Within DFT-r2SCAN, kappa-phase Zr9Re4B is found to have an average Bader volume per Zr atom of 17.6 Å³, an average Bader volume per Re atom of 23.2 Å³ and an average Bader volume per B atom of 19.6 Å³.
Within DFT-r2SCAN, Sc6CO5 (C2/m, No. 12) is found to have a Sc 3d orbital occupancy per atom of 1.7, a DOS-weighted average of E − E_F over occupied Sc 3d states of -4.11 eV, a C 2p orbital occupancy per atom of 3.4, a DOS-weighted average of E − E_F over occupied C 2p states of -3.46 eV, an O 2p orbital occupancy per atom of 5.0 and a DOS-weighted average of E − E_F over occupied O 2p states of -7.01 eV.
Within DFT-r2SCAN, La3AgZn (Cmcm) is found to have an atomic volume of 29.5 A^3/atom.
Within DFT-r2SCAN, AgCuPd2F8 (P-1, No. 2) is found to have a C24 of -17.4 GPa, a C25 of 4.3 GPa, a C26 of -6.0 GPa, a C34 of -17.3 GPa, a C35 of -7.3 GPa and a C36 of 0.8 GPa.
C10H12ClN3O (P-1, No. 2) was studied in r2SCAN + spin-orbit coupling, where its r2SCAN E_g w/ SOC equals 3.25 eV.
Within DFT-r2SCAN, ScZrNi2 (Amm2, No. 38) is found to have a bulk resistivity times mean free path along the axis where the product is largest of 17.5 ×10⁻¹⁶ Ω m².
Within DFT-HSE06, SrNiTiS3 (P21/m) is found to have a calculated E_gap of 1.03 eV.
NbIn (P21/m, No. 11) was studied in DFT-r2SCAN, where its imaginary part of the interband dielectric function at 3 eV equals 20 and its imaginary part of the interband dielectric function at 5 eV equals 12.